- unpassivated a-HfO<sub>2</sub> slab without adsorbates, tricarbonyl(trimethylenemethane)ruthenium adsorbed on a full inhibitor layer of aniline (bound by aniline → C6H6N* + H*; 1.7 per nm²), less one molecule per cell,, 1.19 nm² surface unit cell, gas-phase pressure of 10 Pa: transition-state theory on ωB97M-V//r²SCAN+rVV10 (remark: not checked against measurements; one patch of a glass that a learned potential made; the reference layer relaxed to a lower form; with estimated vibrations) log10 of the equilibrium fractional coverage by the intact molecule at 250 °C, ignoring reactions -3.3
- F-terminated TiN(111) (a full F monolayer on the sites of the next N layer), reaction F* + HfCp(NMe2)3 → NMe2* + Hf(C5H5)F(NMe2)2 (HfCp(NMe2)3 = (cyclopentadienyl)tris(dimethylamido)hafnium), supercell area of 0.93 nm²: r²SCAN+rVV10 (remark: not checked against measurements) ΔE<sub>rxn</sub> (separated reactants → adsorbed products) -0.27 eV, overall reaction energy, separated reactants to separated products 0.46 eV, desorption energy of the gaseous by-product 0.73 eV